Compound; Case; Method; Minimum adsorbate–surface Si–Mo distance [angstrom]; Shortest adsorbate-surface Si-Si bond length [angstrom]; Minimum adsorbate–surface H–Mo distance [angstrom]; d_max(Si-H) within the adsorbate [angstrom]; Si–Cl bond distance in the adsorbate [angstrom]
SiH2Cl adsorbed on Si-terminated Mo3Si(110) precovered with 3.0 CO per nm²; 1.35 nm² cell; rev-vdW-DF2; 2.51; 2.73; 1.85; 1.69; 2.13